First-principles data

| Crystal | Symmetry | Case | Functional | ⁶⁹Ga quadrupole coupling constant [MHz] | Spin density integrated over the atom's Voronoi cell [electrons] |
|---|---|---|---|---|---|
| wurtzite GaN | P63mc | Cu on Ga's site, charge 0, spin 1, about Cs symmetry, nucleus: Ga with 4 N at 1.94 to 1.95 Å, 3.23 Å from the atom with the most spin, mean of 2 alike | r2SCAN on HSE06 geometries | -3.63 | -0.001 |